Task: estimate the SevenNet-l3i5 (machine-learned potential) result for In2NSb (P3m1).
Answer: volume 23.5 A^3/atom